{"compound": "clean Si(100)-p(2×2) with buckled dimers", "system": "surface Si atom (bonded to 3 Si, and to Cl of the adsorbate; 0.6 Å below the adsorbate-free surface's top heavy atom) beside intact adsorbed SiMe2Cl2, adsorbed at a surface density of 0.85 × 10¹⁴ per cm²", "method": "PBEsol ΔSCF on r²SCAN+rVV10 geometries", "remark": "its lab check passed, but had no case like this; at best metastable, as a reacted form is lower", "Si 2p3/2 XPS binding energy referred to the vacuum level of the surface before adsorption and calibrated to a single measured peak [eV]": 105.04, "Si 2p3/2 binding energy shift relative to the substrate peak [eV]": 0.70}
{"compound": "amorphous SiO2 with 4.1 F per nm²", "system": "surface Si atom (bonded to 3 O, and to O of the adsorbate; 3.3 Å below the adsorbate-free surface's top heavy atom) beside reacted Hf(OMe)4 (split into C3H9HfO3 (on O) and CH3O (on Si)), coverage 0.69 per nm²", "method": "HSE06 ΔSCF on r²SCAN+rVV10 geometries", "remark": "its lab check passed, but had no case like this; one small patch, and a learned potential made the glass; the surface is metastable, as it has a lower form; other products may be lower", "Si 2p3/2 XPS binding energy referred to the vacuum level of the surface before adsorption and calibrated to a single measured peak [eV]": 109.28, "Si 2p3/2 binding energy shift relative to the substrate peak [eV]": -0.29}